Calculated properties

Q: What does r2SCAN+U+rVV10 give for monoclinic Br7MnWZn (#5)?
A: The volume per atom is 29.8 A^3/atom.

Task: estimate the r2SCAN meta-GGA result for hexagonal CuSnY (#194).
Answer: magnetic moment 0.00 μ_B/atom

Task: estimate the r2SCAN meta-GGA result for tetragonal CrH8Mg2 (#121).
Answer: ρ 2.19 g/cm³, energy relative to competing phases 10 meV atom⁻¹ and energy of cohesion 2.47 eV per atom

Task: estimate the r2SCAN meta-GGA result for orthorhombic LaSb2 (lanthanum diantimonide) (#64).
Answer: theoretical band gap 0.00 eV
In the lab, LaSb2 (Cmce) shows a band gap of 0 eV (a metal, no gap).